Simulation summary

Compound	Symmetry	System	Functional	Remark	Result
trigonal Ba<sub>2</sub>MgTeO<sub>6</sub>	P-3m1	-	r²SCAN	-	volume 14 Å³/atom
hexagonal Ba<sub>7</sub>Ga<sub>6</sub>C<sub>36</sub>	P-62m	-	r²SCAN+rVV10	-	mean surface energy of the equilibrium shape 0.86 J/m²; share of the equilibrium shape on its main form of face 68 %; flatness of the equilibrium shape 5.03; elongation of the equilibrium shape 1; sphericity of the equilibrium shape 0.64; formation energy of a 5 nm particle -0.041 eV per atom
monoclinic Ru<sub>3</sub>BiSb<sub>5</sub>	P2<sub>1</sub>	-	r²SCAN+rVV10	-	net moment 0.0 μB/atom
Ba31O30(OH)Br	C2	-	r²SCAN	-	net moment 0.0 μB/atom
rhombohedral Ca<sub>2</sub>Fe<sub>2</sub>O<sub>5</sub>	R-3m	-	r²SCAN+U	-	mean surface energy of the equilibrium shape 0.72 J/m²; share of the equilibrium shape on its main form of face 70 %; flatness of the equilibrium shape 1.25; elongation of the equilibrium shape 1; sphericity of the equilibrium shape 0.84; formation energy of a 5 nm particle -2.293 eV per atom
orthorhombic TiCoCu<sub>2</sub> (001) surface	Pmmn	-	r²SCAN	-	work function 4.7 eV
ZrMnAl	Cmcm	-	r²SCAN	-	volume 17 Å³/atom
PdAu2	Immm	-	r²SCAN	-	energy of formation -0.1 eV/atom
orthorhombic La<sub>4</sub>YAu<sub>2</sub>Bi	P2<sub>1</sub>2<sub>1</sub>2<sub>1</sub>	neutral missing Bi atom (V<sub>Bi</sub>), under bismuth-rich conditions	r²SCAN+rVV10	-	defect formation energy 3.2 eV
Co2ZrIn	Fm-3m	(110) surface	r²SCAN	on (110), nearest to Co and Zr	barrier to splitting adsorbed NH3 in r2SCAN 0.83 eV; transition-state energy for splitting NH3 in r2SCAN -0.33 eV
monoclinic CuSc<sub>4</sub>Ta<sub>7</sub>O<sub>24</sub>	P2	-	HSE	-	calculated band gap 2.6 eV
In4Al2O9	Cmcm	-	HSE	-	calculated least direct gap 3.54 eV; calculated band gap with spin-orbit coupling 3.30 eV
triclinic LiSr<sub>2</sub>IrO<sub>6</sub>	P1	-	r²SCAN	-	volume 14 Å³/atom
monoclinic BeIn<sub>15</sub>As<sub>15</sub>Se	Cm	-	HSEsol	-	volume 27 Å³/atom
HgCd7Te8	F-43m	-	r²SCAN+rVV10	-	binding energy of a hydrogen-like donor 7.7 meV; orbital radius of a hydrogen-like donor 79.8 Å; static permittivity that screens a point charge 11.7
monoclinic InSnF<sub>5</sub>	P2/c	-	r²SCAN	-	volume 15 Å³/atom
hexagonal HfW<sub>4</sub>C<sub>5</sub> (10-13) surface	P6<sub>3</sub>/mmc	-	r²SCAN	-	surface energy 3.4 J/m2
trigonal ordered Na<sub>0.75</sub>Li<sub>0.25</sub>BeSb	P-3m1	-	HSE06+D3	-	volume 20 Å³/atom
tetragonal Ta<sub>5</sub>C<sub>4</sub>H	I4/m	-	r²SCAN	-	density 14.51 g/cm³; energy above competing phases 29 meV/atom; cohesive energy 7.89 eV/atom; states at Fermi level 0.26 per eV per atom
orthorhombic CdIn<sub>2</sub>SnN<sub>4</sub>	Pmn2<sub>1</sub>	-	r²SCAN+rVV10	-	volume 15 Å³/atom
orthorhombic MnAl	Pmma	-	r²SCAN	-	root-mean-square Fermi velocity 3.17 10⁵ m/s; plasma frequency along a 2.93 eV; plasma frequency along b 3.05 eV; plasma frequency along c 2.71 eV
monoclinic Rh<sub>2</sub>SnTe (100) surface	P2<sub>1</sub>	-	RPBE	-	adsorption energy of H by RPBE -0.02 eV
wurtsalt ZnZrN<sub>2</sub> (01-13) surface	-	-	r²SCAN	may be polar	surface energy 1.6 J/m2
monoclinic CuInMo<sub>2</sub>O<sub>8</sub>	C2/m	-	r²SCAN	-	net moment 0.0 μB/atom